[DFT-r2SCAN] amorphous 3:2:1 indium-gallium-zinc oxide, In atom (with a share of the trapped electrons; neighbours O at 2.09, 2.13 and 2.20 Å; nearest metal In at 2.93 Å; 4.35 Å from the defect) at an O vacancy holding one H (charge -1; as H on metal; the missing O was bonded to 2 In and 1 Ga; nearest metals Ga at 1.9 Å, In at 2.3 Å, In at 2.3 Å, In at 3.3 Å and In at 3.5 Å) (remark: such values missed their lab check, which had only other elements; a learned potential made the glass; it may ionize in a larger cell; metals trap two of the electrons, and in HSE06 such forms are almost never as stable as charge +1): ¹¹⁵In nuclear quadrupole coupling constant (C_Q) = -347 MHz, EFG tensor asymmetry = 0.49
[HSE06 on r2SCAN geometries] amorphous ternary oxide containing indium and zinc in a mole ratio of 5 to 1, In atom (bonded to 5 O; 3.52 Å from the defect) at an O vacancy holding two H (charge +2; as one H on metal and a hydroxyl; the missing O was bonded to 3 In; nearest metals In at 2.0 Å, In at 2.3 Å, In at 2.7 Å, Zn at 2.8 Å and In at 3.5 Å) (remark: such values missed their lab check, which had only other elements; a learned potential made the glass): ¹¹⁵In nuclear quadrupole coupling constant (C_Q) = 230 MHz
[LAK on r2SCAN geometries] amorphous 10:1:1 indium-gallium-zinc oxide, In atom (bonded to 6 O at 2.07 to 2.39 Å), melt-quench model no. 7, without defects (remark: such values missed their lab check, which had only other elements; a learned potential made the glass): ¹¹⁵In nuclear quadrupole coupling constant (C_Q) = 257 MHz
[r2SCAN with semicore states] amorphous In-Ga oxide (In:Ga = 2:1), In atom (bonded to 5 O at 2.04 to 2.23 Å), defect-free, quenched sample 6 (remark: such values missed their lab check, which had only other elements; a learned potential made the glass): ¹¹⁵In nuclear quadrupole coupling constant (C_Q) = 222 MHz